Calculated properties

formula & symmetry & method & inverse screening length [Å⁻¹] \\
\hline
Li2HgSnTe4 & I-4 & a fit to the RPA's screening (on r2SCAN's bands) & 1.09 \\
MgO (magnesium oxide) & R$\bar{3}$m & a fit to the RPA's screening (on r2SCAN's bands) & 1.46 \\
Cs$_2$BeSiTe$_4$ & C2 & a fit to the RPA's screening (on r2SCAN's bands) & 1.11 \\
BaMg$_2$N$_2$ (barium magnesium nitride) & P$\bar{3}$m1 & a fit to the RPA's screening (on r2SCAN's bands) & 1.28 \\
Cs$_2$CaMgCl$_6$ (cesium calcium magnesium chloride) & Fm$\bar{3}$m & a fit to the RPA's screening (on r2SCAN's bands) & 1.29 \\
beta-Ga2Se3 & Cc & a fit to the RPA's screening (on r2SCAN's bands) & 1.19 \\
MgThN$_2$ (magnesium thorium nitride) & Imma & a fit to the RPA's screening (on r2SCAN's bands) & 1.35 \\
RbAgZrSeS$_2$ & Pnma & a fit to the RPA's screening (on r2SCAN's bands) & 1.23 \\
Sc2IF5 & P4/mmm & a fit to the RPA's screening (on r2SCAN's bands) & 1.23 \\
MgHg$_4$SeS$_4$ & I$\bar{4}$ & a fit to the RPA's screening (on r2SCAN's bands) & 1.18 \\
Tl$_2$HgCdInTa$_3$O$_{14}$ & C2/c & a fit to the RPA's screening (on r2SCAN's bands) & 1.36 \\
Cs$_2$Cd$_3$S$_4$ (cesium cadmium sulfide) & Ibam & a fit to the RPA's screening (on r2SCAN's bands) & 1.22 \\